{"compound": "hcp Ru(0001)/7 Si atoms per nm²/hcp Ru(0001) junction", "system": "listed from the bottom up, close-packed rows parallel", "method": "DFT (r2SCAN)", "remark": "this method missed its lab check; an idealized interface; a lower structure may exist", "work of separation (at the weakest cut) [J/m²]": 4.64}
{"compound": "a-SiO2 with a surface OH coverage of 4.1 per nm²", "system": "reaction O-H* + Ru(cymene)(chd) → O-Ru(chd)(cymene·H)* (Ru(cymene)(chd) = (1,3-cyclohexadiene)(p-cymene)ruthenium) at a full inhibitor layer of acetic acid (bound by AcOH + OH* → C2H3O2* + H2O; 3.4 per nm²), 1.45 nm² cell", "method": "r2SCAN+rVV10", "remark": "an unconfirmed saddle; one patch of a glass that a learned potential made; the slab has a lower form", "Bader charge of the reacting O atom at the transition state [e]": -1.50, "Bader charge of the reacting H atom at the transition state [e]": 0.37, "Bader charge of the reacting Ru atom at the transition state [e]": 0.81, "Bader charge of the reacting C atom at the transition state [e]": -0.26}
{"compound": "gaseous In(vinyl)2⁺", "system": "singlet, cation of: divinylindium", "method": "ωB97X-D3(BJ)", "zero-point energy [eV]": 2.297}
{"compound": "an antiparallel bilayer of ZrSe2 in AbC CbA stacking", "system": "at -2% biaxial strain, sites lettered from the bottom, anions in capitals", "method": "HSE06-D3(BJ) on r2SCAN+rVV10 geometries", "remark": "not checked against measurements; sensitive to the layer spacing, which this method didn't relax", "energy relative to AbC AcB stacking [meV per unit cell]": 114.74}
{"compound": "gaseous InH2(NH2)", "system": "name: amidodihydridoindium", "method": "ωB97X-D3(BJ)", "zero-point energy [eV]": 1.003, "lowest harmonic wavenumber [cm-1]": 195, "highest harmonic wavenumber [cm-1]": 3723}
{"compound": "glassy AlN", "system": "reaction Al-N + NH3 → Al-NH2 + H-N of one molecule with one Al-N bond, mean over 2 typical bonds", "method": "PBE0-D3(BJ) on r2SCAN+rVV10 geometries", "remark": "barely checked against measurements; a learned potential made the glass; probably about 0.2 eV too low, to judge by coupled cluster on molecules; the search is unsure in glasses with a metal; many such bonds gave no path; the molecule may have easier ways to react; at some sites the attacked bond doesn't fully break; at some sites it includes a lasting rearrangement of the glass", "transition-state energy (relative to the free gas and the empty glass) [eV]": 3.24}
{"compound": "amorphous Ga-Zn oxide (Ga:Zn = 2:1)", "system": "Ga atom (bonded to 4 O; 2.62 Å from the defect) at interstitial H (charge -1; as a hydroxyl; nearest metals Ga at 2.4 Å, Ga at 2.4 Å, Ga at 2.5 Å, Ga at 2.5 Å and Ga at 2.6 Å)", "method": "HSE06 on r2SCAN geometries", "remark": "such values missed their lab check; a learned potential made the glass; metals trap two of the electrons, and in HSE06 such forms are almost never as stable as charge +1", "quadrupole coupling C_Q of ⁷¹Ga [MHz]": -15.6}
{"compound": "gas-phase ligand exchange via proton transfer MoCl5 + (CH3)3CNH2 → Mo((CH3)3CNH)Cl4 + HCl", "method": "PBE0-D3(BJ)//ωB97X-D3(BJ)", "remark": "the same calculation in ωB97M-V missed its lab check on activation energies", "activation enthalpy at 298 K (from separated reactants, doublet path) [kJ/mol]": 6.9}
{"compound": "diamond cubic Si", "space_group": "Fd-3m", "system": "B on Si's site next to interstitial Fe, in its lowest form at each charge", "method": "hybrid DFT (HSE06)", "change in formation energy at a hydrostatic volume change of -1.5% (charge +1, Fermi level at the valence band top) [meV]": -89, "change in formation energy at a hydrostatic volume change of +1.5% (charge +1, Fermi level at the valence band top) [meV]": 85, "change in formation energy at -1% strain under uniaxial stress along [110] in the most favourable orientation (charge +1, Fermi level at the valence band top) [meV]": 23, "change in formation energy at +1% strain under uniaxial stress along [110] in the most favourable orientation (charge +1, Fermi level at the valence band top) [meV]": 61}
{"compound": "rock-salt tantalum monocarbide", "system": "point defect H_i, in the lowest form on its migration path", "method": "DFT (r2SCAN)", "remark": "not checked against measurements", "relaxation volume [Å³]": 3.3}
{"compound": "bare (010) surface of NiSi (space group Pnma, b < a and b < c)", "system": "C atom (bonded to 2 O and C, and to Si of the surface) of intact adsorbed EtCOOH, coverage 0.89 per nm²", "method": "r2SCAN on r2SCAN+rVV10 geometries", "remark": "the thin slab distorts; the surface is metastable, as it has a lower form; at best metastable, as a reacted form is lower; a bond of the surface opens", "Bader charge of C (ground state) [e]": 0.41, "Bader charge of C (with the core hole, counting its charge) [e]": -0.28, "adsorbate's gain of Bader electrons with the core hole (which overstates the charge transfer)": 0.54}
{"compound": "W-doped β-Ga2O3 (C2/m, 8.33% of Ga sites substituted, 3.2×10²¹ cm⁻³)", "system": "periodic array of neutral dopants, site beside 6 O, at the undoped r2SCAN lattice, site symmetry m, no spin-orbit coupling", "method": "HSE06 on r2SCAN geometries", "remark": "not checked against measurements", "mean energy of the minority-spin W d level in the conduction band (above the valence band edge) [eV]": 7.47, "bottom of the minority-spin W d level in the conduction band (above the valence band edge) [eV]": 7.06, "top of the minority-spin W d level in the conduction band (above the valence band edge) [eV]": 7.90, "filling of the minority-spin W d level in the conduction band [%]": 0.0, "share on W of the minority-spin W d level in the conduction band [%]": 63}
{"compound": "non-crystalline In-Ga oxide of metal composition In:Ga = 2:1", "system": "O atom (bonded to 3 In and 1 Ga at 2.09 to 2.32 Å), defect-free, quenched sample 2", "method": "HSE06 on r2SCAN geometries", "remark": "such values missed their lab check; a learned potential made the glass", "quadrupole coupling C_Q of ¹⁷O [MHz]": 1.47}
{"compound": "monoclinic hafnium dioxide", "system": "point defect Sn_Hf, charge +1, spin 1/2, about C1 symmetry, nucleus: Hf with 7 O at 2.03 to 2.21 Å, 2.17 Å from the atom with the most spin", "method": "hybrid DFT (HSE06)", "remark": "the isotropic part lacks core polarization", "isotropic ¹⁷⁷Hf hyperfine coupling a [MHz]": -16.6, "axial ¹⁷⁷Hf hyperfine coupling b (A∥ = a + 2b) [MHz]": -0.69}
{"compound": "polar orthorhombic (Pca21) ZrO2 with Mn on 3.12% of the cation sites and compensating vacancies on 1.56% of the O sites", "system": "stress-free, one quasi-random Zr31MnO63 cell, uniform polarization reversal with oxygen crossing the cation planes, through Pbcm", "method": "DFT (LDA)", "remark": "the same calculation in r2SCAN+rVV10 missed its lab check; real films switch at far lower fields", "intrinsic coercive field from the path's steepest slope (forward) [MV/cm]": 14.1, "intrinsic coercive field from the path's steepest slope (backward) [MV/cm]": 14.1}
{"compound": "hydrogenated silicon nitride glass (SiN:H, H atomic fraction 20%) represented by Si44N62H26", "system": "reaction Si-N + CH3OH → Si-OCH3 + H-N of one molecule with one Si-N bond, at one 1.79 Å bond picked for a low transition state, with the attacked Si bonded to 1 H and 3 N, and the leaving N to 1 H and 2 Si at angles of 119° and 126° to the bond, with the molecule beside it, before it reacts", "method": "r2SCAN+rVV10", "remark": "the glass is a bond-switching model", "distance from the attacked Si to the leaving N [Å]": 1.80, "distance from the attacked Si to the molecule's O [Å]": 3.60, "distance from the molecule's O to the transferred H [Å]": 0.98, "distance from the leaving N to the transferred H [Å]": 2.53}
{"compound": "amorphous In-Ga-Zn oxide (In:Ga:Zn = 3:2:1)", "system": "O atom (bonded to 3 In and 1 Ga; 2.77 Å from the defect) at an O vacancy holding one H (charge +1; as H on metal; the missing O was bonded to 3 In and 1 Ga; nearest metals Ga at 2.1 Å, In at 2.2 Å, In at 2.3 Å, In at 2.6 Å and Zn at 3.6 Å)", "method": "HSE06 on r2SCAN geometries", "remark": "such values missed their lab check; a learned potential made the glass; the sign means little, as η is near 1", "quadrupole coupling C_Q of ¹⁷O [MHz]": 1.99}
{"compound": "additional gallium atom in an a-C:H matrix with 36 atomic percent hydrogen", "system": "charge 0, mean over cells' lowest sites", "method": "HSE06 on r2SCAN geometries", "remark": "not checked against measurements; the glass is a bond-switching model; charge or spin leaves the guest in some cells; the glass settled further in some cells", "solution energy (against a free Ga atom) [eV]": -0.53}
{"compound": "non-crystalline In–Ga–Zn oxide with [In]:[Ga]:[Zn] = 10:1:1", "system": "O atom (of a hydroxyl; neighbours In at 2.29 Å (which has 6 O), In at 2.34 Å (6 O), In at 2.43 Å (6 O); H at 0.974 Å; 0.97 Å from the defect) at interstitial H (charge +1; as a hydroxyl; nearest metals In at 2.6 Å, In at 2.7 Å, In at 2.7 Å, Ga at 2.9 Å and In at 3.0 Å)", "method": "r2SCAN ΔSCF", "remark": "a learned potential made the glass; without the cell's charged background, about 0.2 eV higher per unit of positive charge", "core-level O 1s binding-energy shift (relative to its element's mean in the defect-free film) [eV]": 1.66}
{"compound": "SF4 adsorbed on bare Ge(100), with buckled dimers (p(2×2))", "system": "coverage 0.78 per nm², intact", "method": "r2SCAN+rVV10", "remark": "at best metastable, as a reacted form is lower in r2SCAN+rVV10", "shortest bond from adsorbate S to surface Ge [Å]": 2.80, "largest change in S-F bond length on adsorption [Å]": 0.073}
{"compound": "gaseous Ta(vinyl)Cl4", "system": "name: tetrachloro(vinyl)tantalum", "method": "binary-encounter-Bethe (BEB) theory on Hartree-Fock orbitals with an ωB97M-V threshold", "remark": "not checked against measurements; Hartree-Fock's electronic state may differ from DFT's", "peak total electron-impact ionization cross section [Å²]": 20.1, "electron energy at the peak of the ionization cross section [eV]": 73}
{"compound": "Y-substituted wurtzite Al0.75Sc0.25N (16.7% cation-site substitution)", "system": "(0001) film at -1% biaxial strain, one quasi-random Al28Sc12Y8N48 cell", "method": "r2SCAN+rVV10", "volume per cation site [Å³]": 24.43, "c/a ratio": 1.544, "mean internal parameter u": 0.3940, "mean in-plane stress (positive if tensile) [GPa]": -2.5}
{"compound": "4H-polytype SiC, (000-1) surface with bilayer steps, remaining dangling bonds terminated by H", "system": "reaction SiH3* + H* → SiH2* + H2(g) (elimination from an adsorbed fragment; the group's H leaves with the other site's H) at an atom of a step's edge and the lower terrace's nearest (Si-SiH3 and C-H), 2.62 nm² cell", "method": "r2SCAN+rVV10", "remark": "not checked against measurements", "activation barrier [eV]": 3.10, "reverse barrier (from the adsorbed products) [eV]": 2.28}
{"compound": "polar orthorhombic (Pca21) Hf0.5Zr0.5O2 with Te on 3.12% of the cation sites", "system": "stress-free, one quasi-random Zr16Hf15TeO64 cell, uniform polarization reversal with the polar and spacer layers swapping roles", "method": "HSE06 on r2SCAN+rVV10 geometries", "remark": "not checked against measurements; may be too low, as this method's own top may lie elsewhere; another path to the same state is lower", "switching barrier [meV per formula unit]": 46.1}
{"compound": "second intermediate in the aqueous cleavage of the Si-O bond of SiF3-OGe(OH)3 (a cluster model of SiGe's oxide) by F⁻", "system": "3 further explicit waters, etchant at 1 mol/L, associative path; at this point: adduct", "method": "B3LYP-D4/C-PCM", "Si-O distance (bond to the leaving group) [Å]": 1.743}
{"compound": "the reaction Pt(CH2)* → Pt* + CH2* on Pt(111)", "method": "harmonic transition-state theory on RPBE//rev-vdW-DF2", "log10 of the forward rate constant in s⁻¹ (200 °C)": 4.2, "log10 of the forward rate constant in s⁻¹ (300 °C)": 5.7, "log10 of the forward rate constant in s⁻¹ (400 °C)": 6.8, "log10 of the backward rate constant in s⁻¹ (300 °C, per site at unit coverages)": 8.8}
{"compound": "pristine W(110)", "system": "MoCl5 adsorbed on a full inhibitor layer of pentanenitrile (bound by BuCN → C5H8N* + ½ H2; 2.7 per nm²), less one molecule per cell,, 1.48 nm² cell", "method": "rev-vdW-DF2//r2SCAN+rVV10", "remark": "not checked against measurements; its electronic state is in doubt", "molecular adsorption energy (negative if bound) [eV]": -4.36}
{"compound": "Ni2In3", "space_group": "P-3m1", "system": "r2SCAN structure", "method": "r2SCAN + Boltzmann transport with a constant mean free path", "remark": "this method missed its lab check", "apparent carrier density from the size of the mean Hall coefficient at 295 K [×10²² cm⁻³]": 2.81, "Hall mobility at 295 K per nm of mean free path [cm²/(V s)]": 1.52}
{"compound": "H-capped Si0.25Ge0.75(001)-2×1", "system": "reaction H* + H* → H2(g) (recombinative desorption) at the two atoms of one dimer (Si-H and Si-H), 2.51 nm² cell", "method": "transition-state theory on HSE06-D3(BJ)//r2SCAN+rVV10 with a ωB97M-V cluster correction", "remark": "r2SCAN+rVV10 missed its lab check on barriers; one random arrangement of the alloy", "log10 of the rate constant of crossing the barrier in s⁻¹ (300 °C)": -10.9, "log10 of the rate constant of crossing the barrier in s⁻¹ (400 °C)": -7.3, "log10 of the rate constant of crossing the barrier in s⁻¹ (500 °C)": -4.6}
{"compound": "gas-phase DEA reaction SnH2I2 + e⁻ → SnHI2 + H⁻", "method": "B2GP-PLYP-D3(BJ)//ωB97X-D3(BJ)", "remark": "not checked against measurements", "thermochemical threshold energy at 0 K [eV]": 2.28}
{"compound": "bixbyite In2O3", "space_group": "Ia-3", "system": "Ni on In's site, charge 0, spin 1/2, on the In site with 6 O at a mean 2.18 Å, about Ci symmetry, nucleus: In with 6 O at 2.14 to 2.27 Å, 3.3 Å from the atom with the most spin, mean of 2 alike", "method": "hybrid DFT (HSE06)", "remark": "the isotropic part lacks core polarization", "isotropic ¹¹⁵In hyperfine coupling a [MHz]": -13.9, "axial ¹¹⁵In hyperfine coupling b (A∥ = a + 2b) [MHz]": 0.58}
{"compound": "a-Ta2O5 with a surface OH coverage of 4.7 per nm²", "system": "MoO2Cl2 adsorbed on a full inhibitor layer of acetic acid (bound by AcOH + OH* → C2H3O2* + H2O; 3.9 per nm²), 1.27 nm² cell, gas at 10 Pa", "method": "transition-state theory on HSE06-D3(BJ)//r2SCAN+rVV10", "remark": "not checked against measurements; one patch of a glass that a learned potential made; the slab has a lower form; with estimated vibrations", "log10 of the equilibrium fractional coverage by the intact molecule, ignoring reactions (400 °C)": -4.2}